First-principles data

amorphous In0.7B0.3O1.09N0.27 on 4H-SiC | DFT-r2SCAN (remark: a learned potential made the glass) | insulator's optical permittivity: 4.208